DFT results

Hf3CoB7 (Cmcm, orthorhombic) by r2SCAN => real part of the dielectric constant at a wavelength of 633 nm 4.8, imaginary permittivity ε″ at 633 nm 19